Calculated properties

formula, space group, system, theory, remark, result, observed
W2Mo2Se3Te5, Cm, at 8 GPa, rev-vdW-DF2, doubtful, mean electron effective mass 0.40 m_e, -
ordered Ga0.5Al0.5P0.5Sb0.5, No. 115, -, DFT-r2SCAN, -, formation energy -0.35 eV/atom, -
F6 Mo1, No. 162, at 1 GPa, HSE06+D3, -, change in volume -8.371 %, -
Al3 Zn3 Zr2, No. 47, -0.75% biaxial strain in the (100) plane, GAM, -, volume 16.6 Å³/atom, -
TiCu5, F-43m, +0.5% uniaxial strain along [110], DFT-HSE06, -, calculated band gap 0.00 eV, -
Fe1 O6 Sc2 V1, No. 146, -0.8% biaxial strain in the (0001) plane, DFT-PBEsol, doubtful, net magnetic moment 0.30 μB/atom, -
C6H8B2O4, No. 2, -, r²SCAN+rVV10, -, mean electron effective mass 1.73 m_e, -
C17H15NO4, P1, at 4.5 GPa, BEEF-vdW, -, calculated smallest direct gap 2.207 eV, -
ScIn2Al2N5, R3m, -, DFT-r2SCAN, -, formation energy -0.97 eV/atom, -
Al2 Cr1 Ge1, No. 139, +1.8% shear strain between [100] and [001], DFT-PBEsol, -, net magnetic moment 0.00 μB/atom, -
Ge3 Mg4 Se5 Te2, No. 160, "-3% biaxial strain in the (0001) plane, other dimensions held", mBEEF, -, hole mass (harmonic mean over directions) 0.844 m_e, -
Au1 Si1 Y1, No. 194, on the lattice of YCuSi, OFR2, -, density of states within about 0.2 eV of the Fermi level 0.402 states/eV per atom, -
Ca3 O7 Re2, No. 139, -, PET-MAD-S 1.6 (machine-learned potential), -, bulk modulus 171 GPa, -
Pd3In, Pm-3m, "+3.6% biaxial strain in the (110) plane, other dimensions held", rSCAN, -, "density of states within about 0.2 eV of the Fermi level 0.792 states/eV per atom; mean Fermi velocity 3.520 10⁵ m/s; energy relative to the unstrained cell 41.28 meV/atom; mean in-plane stress, positive in tension 10.40 GPa", -
Ir1 Nb1, No. 123, -, DFT-r2SCAN, -, density of states within about 0.2 eV of the Fermi level 0.756 states/eV per atom; mean Fermi velocity 6.541 10⁵ m/s; shear modulus (Hill average) 109.2 GPa; Young's modulus (Hill average) 289.5 GPa; elastic constant C11 449.1 GPa; elastic constant C12 154.9 GPa, Young's modulus 268 GPa (L1_0)
O2 W1, No. 160, -, r²SCAN+D3(BJ), -, lattice constant a 2.821 Å; lattice constant c 14.93 Å; density 10.45 g/cm³; mean distance to the nearest neighbour 2.041 Å; shortest distance from W to another atom 2.041 Å, "O2 W1 (δ, P21/c): density 10.82 g/cm³ (theoretical (X-ray) density)"
Al3NiPt, P3m1, -, PET-OMat-S (machine-learned potential), -, formation energy -0.79 eV/atom, -
ordered MgSi0.5Ge0.5PAs, No. 1, P1 order with 58% unlike pairs, DFT-HSE06, -, volume 22.6 Å³/atom, -
C1 Si4, No. 44, "+4.5% biaxial strain in the (001) plane, other dimensions held", DFT-r2SCAN, "doubtful: the k-mesh, or the interpolation on it, may be too coarse", density of states within about 0.2 eV of the Fermi level 0.032 states/eV per atom, -
ordered HgTe0.5S0.5, No. 1, +1.2% uniaxial strain along [100], DFT-HSE06, -, calculated smallest direct gap 1.386 eV, -
MgNbFeAl, F-43m, on the lattice of MgNbRuAl, PBE0, -, calculated band gap 1.65 eV, -
Ge3 Lu1, No. 63, -, r²SCAN+SOC, -, formation energy -0.41 eV/atom, -
CCl3F3Si, C2/m, -, r²SCAN+D3(BJ), -, calculated band gap 6.83 eV, -
B1 C3 Co8, No. 12, spins ferromagnetic, DFT-HSE06, -, density of states within about 0.4 eV of the Fermi level 0.177 states/eV per atom; spin polarisation near the Fermi level 4.13 %; largest spin moment on one atom 1.128 μB, -
Fe2 N3 Na1 Sr2, No. 15, -, mTASK, -, largest spin moment on one atom 2.996 μB, -
InGaAl5N7, R3m, -, PET-OMAD-S (machine-learned potential), -, lowest optical phonon at the zone centre (negative if imaginary) 61.95 cm⁻¹, -
Si1 Te3, No. 123, -, HSE12s, -, calculated band gap 0.00 eV, -
Au5 Mn2 Sb1, No. 139, -, DFT (LDA), -, net magnetic moment 0.00 μB/atom, -
Hf2MoSe6, C2/m, -, r²SCAN+rVV10, -, formation energy -1.15 eV/atom, -
hexagonal La2O2S, P-3m1, -3% uniaxial strain along [1-100], DFT-r2SCAN, -, mean transverse strain 0.979 %, -
Au1 Ta4, No. 69, -0.8% biaxial strain in the (001) plane, optB88-vdW, -, density of states within about 0.2 eV of the Fermi level 0.989 states/eV per atom, -
ordered Cd0.25Hg0.75S, No. 215, -, MACE-MPA-0 (machine-learned potential), -, bulk modulus 49 GPa, -